First-principles data

We ran r2SCAN on Mg2Au4SeS7 (P1) and found that its electron effective mass is 1.33 electron masses. We ran v2-sregTM on half-Heusler TiIrSb and found that its electron effective mass is 0.68 electron masses. When NaLiRb₂S₂ (C2, #5) is calculated with PBEsol, the electron effective mass is 0.30 electron masses. When LiPbAs (P4/nmm, #129) is calculated with r2SCAN, the electron effective mass is 0.16 electron masses. When Ti3Si4C7 (R3m) is calculated with PBEsol (remark: doubtful), the electron effective mass is 0.77 electron masses. We ran r2SCAN on BaGeS₂ (Pm, #6) and found that its electron effective mass is 0.65 electron masses. When RbLiCaSe₂ (I4̄m2, #119) is calculated with PBEsol, the electron effective mass is 0.28 electron masses. We ran PBEsol on YInO₃ (yttrium indate) (Pna2₁, #33) and found that its electron effective mass is 0.37 electron masses.